DD-RSH-CAM run on Si2CN4 [Aea2], interstitial Mn (remark: a lower state may be missing; the carriers may be the host's own; a charge may not be stable; this method missed its lab check) finished: lowest thermodynamically stable charge state = -3 e
r2SCAN with HSE06 band edges run on MgZn3Se4 [P-43m], Sb on Mg's site, an ordered alloy finished: lowest thermodynamically stable charge state = -1 e
HSE06 hybrid DFT run on monoclinic hafnia [#14], Mo at an interstitial site (remark: a lower state may be missing; this method missed its lab check) finished: lowest thermodynamically stable charge state = -2 e
HSE06 hybrid DFT run on α-gallium(III) oxide, Ag at an interstitial site (remark: a lower state may be missing; this method missed its lab check) finished: lowest thermodynamically stable charge state = 0.00 e
HSE06 hybrid DFT run on AlGa7As8 [#216], Al-site Ir, alloy with an ordered atomic arrangement finished: lowest thermodynamically stable charge state = -1 e
r2SCAN+rVV10 with HSE06 band edges run on Al4Sb3As [#215], C at an interstitial site, alloy with an ordered atomic arrangement (remark: a lower state may be missing; a charge may not be stable) finished: lowest thermodynamically stable charge state = -2 e
DD-RSH-CAM run on orthorhombic germanium selenide, Ge-site Ta (remark: a further charge may be stable) finished: lowest thermodynamically stable charge state = -1 e
r2SCAN with HSE06 band edges run on rhombohedral LaAlO3 [R-3c], Ru on La's site (remark: a further charge may be stable; a charge may not be stable) finished: lowest thermodynamically stable charge state = -3 e
HSE06 hybrid DFT run on MgAl2O4 spinel [Fd-3m], Sn on Al's site (remark: a charge may not be stable; this method missed its lab check) finished: lowest thermodynamically stable charge state = -3 e
DD-RSH-CAM run on AlSb [F-43m], Pd on Al's site (remark: a charge may not be stable) finished: lowest thermodynamically stable charge state = -3 e
r2SCAN with HSE06 band edges run on ZrO2 [P42/nmc], interstitial C (remark: a lower state may be missing) finished: lowest thermodynamically stable charge state = -2 e
r2SCAN+rVV10 with HSE06 band edges run on rock-salt lead(II) sulfide, Pb-site Mo (remark: a further charge may be stable; this method missed its lab check) finished: lowest thermodynamically stable charge state = 0.00 e
DD-RSH-CAM run on zinc-blende ZnS [#216], Zn-site C (remark: a charge may not be stable; a further charge may be stable) finished: lowest thermodynamically stable charge state = -2 e
r2SCAN+rVV10 with HSE06 band edges run on ZnMgSe2 [#115], Se-site Sb, alloy with an ordered atomic arrangement (remark: a further charge may be stable; this method missed its lab check) finished: lowest thermodynamically stable charge state = -1 e
HSE06 hybrid DFT run on 3R-MoS2 [R3m], interstitial B (remark: a lower state may be missing; a charge may not be stable; this method missed its lab check) finished: lowest thermodynamically stable charge state = -2 e
DD-RSH-CAM run on HZO (HfZrO4) [#4], Zr-site Mn, alloy with an ordered atomic arrangement (remark: a charge may not be stable; the carriers may be the host's own; a further charge may be stable; this method missed its lab check) finished: lowest thermodynamically stable charge state = -3 e